Li2TlAl (Fm-3m) was studied in DFT-PBE, where its bulk modulus equals 34 GPa. Mg3RuC4 (Immm, no. 71) was studied in MACE-MPA-0 (machine-learned potential), where its bulk modulus equals 106 GPa.